When Ba1 Rh1 Zn2 in R$\bar{3}$m is calculated with r2SCAN, the mean Bader basin volume V$_{Bader}$ of Ba is 29.9 Å3, the mean Bader basin volume V$_{Bader}$ of Rh is 27.3 Å3 and the mean Bader basin volume V$_{Bader}$ of Zn is 18.3 Å3.